First-principles data

## orthorhombic K₂PdS₂ (Cmc2₁)
DFT-PBEsol results
bulk modulus K: 36 GPa

## rhombohedral Ti₃Mo₂ (R3̄m)
DFT-PBEsol results
bulk modulus K: 164 GPa

## monoclinic LaYSn₂ (Pm)
DFT-PBEsol results
bulk modulus K: 67 GPa

## mu-Ta₆Ni₇
MACE-MPA-0 (machine-learned potential) results
bulk modulus K: 201 GPa

## hexagonal Sc₃Pt₂Ga₃ (P6̄2m)
MACE-MPA-0 (machine-learned potential) results
bulk modulus K: 87 GPa

## tetragonal Mg₆AuZn (I4/mmm)
DFT-PBEsol results
bulk modulus K: 48 GPa

## orthorhombic KCd₂F₅ (Immm)
DFT-PBEsol results
bulk modulus K: 59 GPa

## NbCo2Cu (Fm-3m)
PET-OMat-S (machine-learned potential) results
bulk modulus K: 200 GPa